{"formula": "anhydrous phase B-type Mg₁₄Ge₅O₂₄", "case": "neutral Mg monovacancy (site 6 of 6), 86-atom cell", "xc": "PBEsol+SOC", "total magnetic moment per cell [μB]": 2, "maximum atom-resolved spin moment [μB]": 0.383, "magnitude of the largest atomic orbital magnetic moment [μB]": 0.005}
{"formula": "RhTaO₄", "sg": "P2/c, No. 13", "case": "substitutional Mn on the Rh site, 1 in 4", "xc": "PBEsol", "total magnetic moment per cell [μB]": 4, "maximum atom-resolved spin moment [μB]": 3.358}
{"formula": "Hf₂PdAg₃", "sg": "P4mm, No. 99", "case": "substitutional Cu on the Pd site, 1 in 4", "xc": "GAM", "remark": "doubtful: a missing or small moment may come from starting with too little spin, or none", "total magnetic moment per cell [μB]": 0.002, "maximum atom-resolved spin moment [μB]": 0.000}
{"formula": "BaUO₄", "sg": "Pbcm, No. 57", "case": "neutral O monovacancy (site 2 of 3), 24-atom cell", "xc": "r2SCAN", "total magnetic moment per cell [μB]": 1.999, "maximum atom-resolved spin moment [μB]": 0.650}
{"formula": "ZnGa₂S₄", "sg": "P4̄2m, No. 111", "case": "substitutional Ag on the Zn site, 1 in 4", "xc": "WC", "remark": "doubtful: the moment doesn't fit the electron count, so bands are partly filled on this k-mesh", "total magnetic moment per cell [μB]": 0.525, "maximum atom-resolved spin moment [μB]": 0.074}
{"formula": "pseudo-hollandite TlCr₅Se₈", "case": "neutral Se on the Cr site (site 1 of 3), 28-atom cell", "xc": "PBEsol", "remark": "doubtful: it relaxed to a cell whose proportions differ from the given one's by over 8%", "total magnetic moment per cell [μB]": 28, "maximum atom-resolved spin moment [μB]": 2.946}
{"formula": "Tl₂ReBr₆", "sg": "C2/m, No. 12", "case": "substitutional Te on the Br site (site 1 of 2), 1 in 24", "xc": "rVV10", "remark": "not the ground state; doubtful: the cell isn't fully relaxed", "total magnetic moment per cell [μB]": 10.71, "maximum atom-resolved spin moment [μB]": 2.016}
{"formula": "inverse trirutile WV₂O₆", "case": "substitutional Ga on the vanadium site, 1 in 8", "xc": "HSE03", "total magnetic moment per cell [μB]": 14, "maximum atom-resolved spin moment [μB]": 1.624}
{"formula": "ReO₂F₃", "sg": "P2₁/c, No. 14", "case": "substitutional Cl on the O site (site 2 of 2), 1 in 16", "xc": "mBEEF", "total magnetic moment per cell [μB]": 1.007, "maximum atom-resolved spin moment [μB]": 0.782}
{"formula": "rh-In₂O₃", "case": "substitutional vanadium on the In site, 1 in 16", "xc": "r2SCAN", "total magnetic moment per cell [μB]": 1.926, "maximum atom-resolved spin moment [μB]": 1.602}
{"formula": "high-pressure clinoenstatite (MgSiO₃)", "case": "substitutional Sb on the Si site, 1 in 12", "xc": "LAK", "total magnetic moment per cell [μB]": 1, "maximum atom-resolved spin moment [μB]": 0.235}